Computed values

orthorhombic AlBa₂Ga₃ (Fmmm, orthorhombic), Ba-site Zr (next to 4 Al and 8 Ga), 1 in every 8 substituted; PBEsol; substitution energy 1.3 eV
trigonal C₂SiTi₂W (P3m1, trigonal); r2SCAN+rVV10; density of states within about 0.4 eV of the Fermi level 0.373 states/eV per atom
orthorhombic Mg₅Sb (Cmmm, orthorhombic); PBEsol; bulk modulus 42 GPa
monoclinic Mo₈P₅ (Pm, monoclinic), neutral Mo vacancy (site 5 of 8), supercell of 26 atoms; r²SCAN; mean outward shift of the defect site's first shell of neighbours -0.115 Å; largest shift of a host atom 0.152 Å
tetragonal FeNbNi₂ (I4/mmm, tetragonal), Nb-site Ta, 1 in every 9 substituted; r²SCAN; lattice constant a 3.650 Å; lattice constant c 7.461 Å; mean distance from the doped site to its 12 nearest neighbours 2.597 Å; change in volume per atom -0.062 %
AuBi, (10-10) film, about 12 Å thick, with Sn for the outermost Bi; r²SCAN; density of states within about 0.2 eV of the Fermi level 0.341 states/eV per atom
Mg2LaInSi (I4mm); SG4; density of states within about 0.4 eV of the Fermi level 0.490 states/eV per atom
tetragonal AgSr₈ (I4/mmm, tetragonal); TM; density of states within about 0.2 eV of the Fermi level 1.147 states/eV per atom